Formula & System & Functional & Remark & Quadrupole interaction constant C_Q of the ⁷¹Ga nucleus [MHz] \\
\hline
InGaZnO$_4$ (amorphous) & Ga atom (bonded to 5 O; 3.73 Å from the defect) at an O vacancy (charge +2; the missing O was bonded to 3 In and 1 Zn; nearest metals In at 2.1 Å, Zn at 2.2 Å, In at 2.4 Å, In at 2.9 Å and Ga at 3.0 Å) & LAK on r2SCAN geometries & such values missed their lab check; a learned potential made the glass; the sign means little, as η is near 1 & -22.3 \\